Computed values

1. Sc6Sn2N (space group P-3m1): DFT (r2SCAN) volume 20.2 Å³ per atom
2. Cu4Hg2SnGeSe8 (space group Amm2, No. 38): DFT (PBEsol) volume 23.6 Å³ per atom
3. SbS3 (space group P-1): r²SCAN+D3(BJ) volume 27.1 Å³ per atom
4. Cu2SnTe3 (space group Cmc21, No. 36), -2% biaxial strain parallel to (001): DFT (PBEsol) volume 27.4 Å³ per atom
5. Ti2ZnN (space group P63/mmc): BEEF-vdW volume 13.4 Å³ per atom
6. MnFe3Co2Pd2 (space group Amm2), at 15 GPa: CHGNet 0.3.0 (machine-learned potential) (remark: doubtful: it relaxed to a cell whose proportions differ from the given one's by over 8%) volume 11.4 Å³ per atom
7. Ga4P3Bi (space group I-42m): optB88-vdW volume 23.9 Å³ per atom
8. SrPbSCl2 (space group P2/m, No. 10): r²SCAN+rVV10 volume 29.2 Å³ per atom